First-principles data

Formula; Space group; Case; Method; Remark; Result; experimental value
NaSbO2; C2/c; -; DFT (PBEsol); doubtful; low-frequency dielectric constant 15.2; -
Na2Se3 (110) surface; Cmc21; 11.6 Å thick film; DFT (PBEsol); -; calculated bandgap energy 0.88 eV; -
IrAl3; Pm-3m; nickel replacing iridium (NiIr), on 1 of 8 sublattice sites; DFT (PBEsol); -; "unit cell dimension a 3.840 angstrom; mean distance between the dopant and its 12 nearest neighbours 2.703 angstrom; ΔV_atom/V_atom -0.394 %"; -
SnGeO4 (100) surface; Pmn21; 4.6 Å thick film; DFT (PBEsol); -; E_vac − E_CBM 6.61 eV; -
RbCaF3; Pm-3m; neutral Rb vacancy, 40-atom cell; hybrid DFT (HSE06); -; "calculated maximum gap around the Fermi energy 8.263 eV; net magnetic moment of the simulation cell (spin only) 1 μB"; undoped RbCaF3 (perovskite, Pm-3m): band gap = 10.8 eV (impurity luminescence excitation spectrum)
GaScAlBN4; Aem2; -; rev-vdW-DF2; -; electron effective mass 1.11 m_e; -
Sn3V2O8; C2; -; rev-vdW-DF2; -; lowest q = 0 optical phonon frequency ν_opt (minus sign if imaginary) 25.93 cm-1; -
Ca4Te3Se; Pm-3m; lead replacing calcium (PbCa) (next to 2 Se and 4 Te), on 1 of 16 sublattice sites; DFT (PBEsol); -; "unit cell dimension a 6.213 angstrom; mean distance between the dopant and its 6 nearest neighbours 3.148 angstrom; ΔV_atom/V_atom 0.726 %"; -